r2SCAN gives Ga3AsP2O12 (space group No. 5) (-1.6% biaxial strain in the (001) plane) (remark: doubtful) a hole effective mass mh* harmonically averaged over directions of 3.333 m0. PBEsol gives ZrPtGe (space group F-43m) a hole effective mass mh* harmonically averaged over directions of 0.393 m0, a modulus of rigidity (Hill average) of 64.82 GPa, an E_VRH of 171.2 GPa, an elastic modulus C11 of 224.1 GPa and an elastic modulus C12 of 127.1 GPa.